ordered Hf0.5Ti0.5Mo (P2/m), P = 6 GPa; CHGNet 0.3.0 (machine-learned potential); volume 17 Å³ per atom
tetragonal barium peroxide (I4/mmm), biaxially strained by +1% in the (110) plane; vdW-DF-cx; energy relative to the unstrained cell 1.653 meV/atom; mean in-plane stress, positive in tension 1.517 GPa
In2AsSb (P-4m2); PET-MAD-S 1.6 (machine-learned potential) (remark: without LO-TO splitting); top optical phonon 205 cm⁻¹
CrCu2MgF7 (Imma); r2SCAN; net moment 0.3 μB per atom